First-principles data

According to r2SCAN, Pt3GaB [P21/m, no. 11] has a mean Bader charge on platinum atoms of -0.43 e, a mean Bader charge on gallium atoms of 0.84 e and a mean Bader charge on boron atoms of 0.44 e. At the r2SCAN level, Sc2FePd9 [P4/mmm, no. 123] shows a mean Bader charge on scandium atoms of 1.66 e, a mean Bader charge on iron atoms of 0.84 e and a mean Bader charge on palladium atoms of -0.46 e.